Q: What does LC-ωPBE-D3(BJ)/SMD//B3LYP-D4 give for the aqueous Si(OH)F$_{2}$-CH$_{2}$SiH$_{3}$ + F⁻ reaction (Si-C cleavage, SiC or SiCO cluster model) (3 further explicit waters, etchant at 1 mol/L, associative path) (remark: this method missed its lab check; the change with temperature is unreliable)?
A: The lg(k/s⁻¹) per bond from Eyring theory at 80 °C and c(etchant) = 1 mol/L is -10.7.

Task: estimate the PBEsol on r2SCAN geometries result for the recoil ejection of H from the surface of β-phase Si$_{3}$N$_{4}$(0001) functionalized with 6.0 OH nm⁻² and 6.0 NH nm⁻² (kick along the outward normal to the H atom, which has 1 H-O bond to the surface and lies 0.07 Å below the highest atom, 1.50 nm² cell at 0 K) (remark: not checked against measurements).
Answer: neutral H removal energy at frozen geometry 5.23 eV